[r2SCAN] anosovite-type tritantalum pentanitride, Ni_i defect: closest nickel–nitrogen distance, charge state +4 = 2.01 Å, closest nickel–nitrogen distance, charge state +3 = 1.86 Å, closest nickel–nitrogen distance, charge state +2 = 2.14 Å, closest nickel–nitrogen distance, charge state +1 = 1.94 Å
[HSE06] ScAl7N8 (space group Cm), Ni on Al's site, an ordered alloy, on the 2a site with 4 N neighbours at a mean 1.91 Å: closest nickel–nitrogen distance, charge state -1 = 2.00 Å, off-centre displacement of the Ni atom at charge -1 = 0.06 Å, closest nickel–nitrogen distance, charge state -2 = 2.08 Å, off-centre displacement of the Ni atom at charge -2 = 0.16 Å
[DD-RSH-CAM] h-boron nitride, Ni_B defect: closest nickel–nitrogen distance, charge state -1 = 1.85 Å, off-centre displacement of the Ni atom at charge -1 = 1.02 Å, closest nickel–nitrogen distance, charge state -2 = 1.91 Å, off-centre displacement of the Ni atom at charge -2 = 1.09 Å
[r2SCAN] aluminium nitride, Ni_i defect: closest nickel–nitrogen distance, charge state -2 = 2.01 Å
[HSE06] ordered Ga0.125Al0.875N (space group Cm, monoclinic), Ni_Al defect, an ordered alloy, on the 2a site with 4 N neighbours at a mean 1.90 Å: closest nickel–nitrogen distance, charge state -2 = 2.01 Å, off-centre displacement of the Ni atom at charge -2 = 0.28 Å